DFT results

orthorhombic YFeO$_{3}$
functional: r2SCAN+rVV10
remark: in its own antiferromagnetic order
magnetic moment per atom: 0.00 μ_B/atom

orthorhombic CaCl$_{2}$ [No. 58]
functional: B3LYP
computed E$_{g}$ (direct): 7.05 eV
lab value: band gap = 10.5 eV (single crystal, XPS and quantum yield)

rutile SnO$_{2}$ [No. 136]
functional: PBE0
computed energy band gap: 3.65 eV
lab value: band gap = 3.5 eV (n-type electrode)

PtSe$_{2}$ [No. 164]
functional: RPBE
remark: it relaxed far from the starting structure; without LO-TO splitting
highest phonon wavenumber at q = 0 (without LO–TO splitting): 219 cm⁻¹